one-shot HSE06 on r2SCAN+rVV10 orbitals and geometries gives a free-standing (011) film of 8 cation layers cut from polar orthorhombic (Pca21) HfO2 (polar axis c, with 2 × (O replaced by 2 F) on each face per 37 Å² cell) (remark: not checked against measurements) an energy of the crystal that it was cut from relative to the bulk monoclinic (P21/c) phase of 71.9 meV per cation. r2SCAN on r2SCAN+rVV10 geometries predicts that a free-standing (110) film of 12 cation layers cut from tetragonal (P42/nmc) Hf0.5Zr0.5O2 (indexed on a 3.6 × 3.6 × 5.2 Å cell, Hf and Zr in alternate planes, bare) (remark: not checked against measurements) has an energy of the crystal that it was cut from relative to the bulk monoclinic (P21/c) phase of 114.1 meV per cation. PBEsol on r2SCAN+rVV10 geometries gives a polar o-phase (Pca21) ZrO2 (101) film with 8 layers of metal ions and vacuum on both sides (polar axis c, with 1 × (O²⁻ added on the positive face and O²⁻ taken off on the negative face) per 37 Å² cell) (remark: not checked against measurements) an energy of the crystal that it was cut from relative to the bulk monoclinic (P21/c) phase of 52.3 meV per cation and a vacuum level at the polarization's positive face minus that at its negative face of 1.11 eV.